First-principles data

1. perovskite CrPuO3: r2SCAN+U modulus of rigidity 96.8 GPa, Young's modulus 249 GPa, Poisson coefficient 0.29, ρ_calc 9.97 g/cm3, bulk modulus (K) 195 GPa, universal anisotropy index (5G_V/GR + KV/KR − 6) 0.15 [expt.: density 9.727 g/cm³ (perovskite, from unit-cell volume)]
2. K3Mg2PuCl9 (space group P-3m1): r2SCAN+U minimum Mg–Cl interatomic distance 2.45 Å, minimum Pu–Cl interatomic distance 2.82 Å, minimum K–Cl interatomic distance 3.32 Å